* Y2Pd3Pt3Si in P1: PET-MAD-S 1.6 (machine-learned potential) (remark: doubtful: the cell and its end members may not have kept one structure) Y2Pt6Si–Y2Pd6Si mixing energy (R-3m endmembers as reference) -19.44 meV atom⁻¹